DFT results

decomposition of the HCl adsorbate to Cl and H adatoms on cobalt (0001) by RPBE//rev-vdW-DF2 (remark: not checked against measurements) → reaction energy with each species adsorbed separately -1.57 eV
atomic I adsorbed on Ni/Si-terminated NiSi(111) precovered with 1.9 (Cp) per nm², in-plane cell area 1.54 nm² by rev-vdW-DF2 (remark: this method missed its lab check on clean surfaces) → energy of adsorption (negative = exothermic) -2.96 eV